## reaction AlH(N(CH3)2)2* → AlH(N(CH3)2)* + N(CH3)2* on Al-terminated Ni2Al3(10-11)
harmonic transition-state theory on optB88-vdW//rev-vdW-DF2 results
remark: the same calculation in rev-vdW-DF2 missed its lab check on barriers
log10(kf/s⁻¹) at 200 °C: 5.5
log10(kf/s⁻¹) at 300 °C: 6.9
log10(kf/s⁻¹) at 400 °C: 7.9
log10 of the reverse reaction rate per site in s⁻¹ at unit coverages and 300 °C: 8.0
log10 of the reactive sticking coefficient at 300 °C: 0.0

## 4H-SiC (space group P63mc), P on Si's site next to a vacancy of Si, on the hexagonal site of Si and the quasi-cubic site of Si, net spin 3 μB at charge 0 and 2 μB at charge -1, in a metastable form at charge -1
r2SCAN results
remark: the spin is unsure
ΔQ (0/-1): 0.64 amu^½ Å
ΔR_max between charge states 0 and -1: 0.05 angstrom

## a Si dangling bond (backed by one Ge, one O and one Si) near the interface of HfO2/SiO2 on Si0.5Ge0.5(001) strained to Si, 0.4 Å into the Si0.5Ge0.5 from interface 4, the lower (001) face of Si0.5Ge0.5 against SiO2, total charge 0, reaction: among the atoms of Si• + HF, a step that breaks Hf-F and forms Si-F
LC-ωPBE results
remark: one path at one site in one model; a more direct path may be much lower; not checked against measurements
relative energy of the transition state (zero: separated neutral dangling bond and HF gas molecule): -0.11 eV

## amorphous Al2O3 between TiN(001) electrodes, Ti atom (bonded to 5 N at 2.02 to 2.21 Å; 2.2 Å from the defect's centre; in the electrode's outer plane) at an O vacancy (2.2 Å into the amorphous Al2O3 from the electrode's outer plane) in a stack
LAK ΔSCF on r²SCAN geometries results
remark: atoms' shifts narrowly missed their lab check; one small model of the interface; the stack has a lower, rebuilt form
Ti 2p binding energy shift with respect to the same atom without the defect: -0.04 eV

## reaction AlH(CH3)2* → AlH(CH3)* + CH3* on Al/Ni-terminated NiAl(110) precovered with 3.0 (EtCp) per nm², A = 1.64 nm²
optB88-vdW//rev-vdW-DF2 results
remark: the same calculation in rev-vdW-DF2 missed its lab check on clean surfaces' barriers; the saddle has no imaginary mode on a rigid slab; any barrier to entering the layer is left out
apparent activation barrier, referenced to the gas-phase reactant: -0.70 eV

## In-Ga-Zn oxide (amorphous, 2:3:1 metal atomic ratio), O atom (bonded to 2 In and 1 Ga at 1.83 to 2.21 Å), pristine structure from quench run 3
r²SCAN with semicore states results
remark: such values missed their lab check; a learned potential made the glass
¹⁷O NMR quadrupolar coupling parameter C_Q: -4.03 MHz

## GaF₃(011̄2) surface at its five-coordinated site, reaction Ga(NH2)2* + F* → Ga vacancy + GaF(NH2)2(g) at a top Ga atom (originally bonded to 5 F), cell area 2.01 nm²
rev-vdW-DF2//r²SCAN+rVV10 results
remark: not checked against measurements; a state may be metastable
ΔE_des of the etch product: 4.83 eV

## amorphous ternary oxide containing indium and zinc in a mole ratio of 1 to 3, In atom (neighbours O at 2.15, 2.17, 2.17, 2.18, 2.26 and 2.37 Å; nearest metal Zn at 2.96 Å; 7.48 Å from the defect) at an O vacancy holding one H (charge 0; as H on metal; the missing O was bonded to 2 In and 2 Zn; nearest metals In at 2.0 Å, Zn at 2.1 Å, Zn at 2.3 Å, In at 2.6 Å and Zn at 2.7 Å)
HSE06 on r²SCAN geometries results
remark: not checked against measurements; a learned potential made the glass; it may ionize in a larger cell; this method's Ga and In couplings were 30 to 70% too small in two measured radicals; the isotropic part lacks core polarization; this form is never the stable one in HSE06
isotropic part of the ¹¹⁵In hyperfine tensor: 78.2 MHz
principal hyperfine parameter Aii of ¹¹⁵In (smallest in magnitude): 77.9 MHz
¹¹⁵In A-tensor principal value (middle by absolute value): 78.1 MHz
principal hyperfine parameter Aii of ¹¹⁵In (largest in magnitude): 78.8 MHz

## amorphous ternary oxide containing gallium and zinc in a mole ratio of 1 to 5, O atom (bonded to 4 Zn at 1.92 to 2.12 Å), pristine structure from quench run 4
LAK on r²SCAN geometries results
remark: such values missed their lab check; a learned potential made the glass
¹⁷O NMR quadrupolar coupling parameter C_Q: 1.50 MHz

## H at an interstitial site in amorphous In-Ti oxide (In:Ti = 5:1 at. ratio), simulation cell of 155 atoms, sample ID 6
r2SCAN results
remark: a learned potential made the glass; not checked against measurements; the RPA puts such levels lower in energy
+1/-1 charge-state transition level measured downward from the CBM (each charge at its preferred site, non-hydride configurations excluded at -1): -1.11 eV
E_CBM − ε(+1/-1), each charge state in its own ground-state site: -0.68 eV

## InAlP₂ (P-4m2) doped with silicon to 3.4×10²⁰ cm⁻³ (3.12% of the indium sites), chemically ordered alloy, periodic neutral impurities, r2SCAN lattice of the undoped host, spin-orbit coupling neglected
r2SCAN results
remark: the same calculation in HSE06 missed its lab check
calculated bandgap shift upon doping, measured between the host-like band edges: -0.051 eV

## amorphous Ga-Zn oxide (Ga:Zn = 1:1), O atom (bonded to 2 Ga and 1 Zn at 1.83 to 1.93 Å), defect-free, quenched sample 5
LAK on r²SCAN geometries results
remark: such values missed their lab check; a learned potential made the glass
¹⁷O NMR quadrupolar coupling parameter C_Q: 5.17 MHz

## YAG (Y3Al5O12) (space group Ia-3d), interstitial K
DD-RSH-CAM results
remark: a lower state may be missing; the carriers may be the host's own; a further charge may be stable; this method missed its lab check
maximum stable charge state: 1 e
lowest stable charge state: 0.00 e

## wurtzite zinc(II) oxide (space group P6₃mc, no. 186), S_O defect, net magnetization 0 μB (q = +2), 1 μB (q = +1)
DD-r²SCAN results
remark: one charge is never the lowest (negative U); one vibration describes it poorly; such barriers missed their lab check, and real ones can be far lower
Eb,p (classical, CC diagram, q = +1 before capture): 0.93 eV

## alpha-quartz silicon dioxide, (Zr_Si + Ga_Si) complex, charge 0, spin 1/2, about C1 symmetry, nucleus: Zr with 4 O at 1.90 to 2.05 Å, part of the defect, 2.05 Å from the atom with the most spin
r²SCAN on HSE06 geometries results
remark: HSE06, which gave the structure, may spread the hole too far; the isotropic part lacks core polarization; in a test radical the isotropic part was over 25% off the all-electron value
Zr-91 spin-dipolar hyperfine constant A_dip (A∥ = A_iso + 2A_dip): -5.98 MHz

## reaction Cu(iPr-amd)* → Cu* + iPr-amd* on Al-terminated θ-CuAl2(001) precovered with 5.5 C2H5 per nm², 1.83 nm² cell, iPr-amd: N,N'-diisopropylacetamidinate
r²SCAN+rVV10//rev-vdW-DF2 results
remark: the same calculation in rev-vdW-DF2 missed its lab check on clean surfaces' barriers; the surface itself rearranges; the layer rearranges into a higher form than its reference, and a lower one may exist; an adsorbed state may be short-lived
transition-state energy relative to the adsorbed reactant: 1.26 eV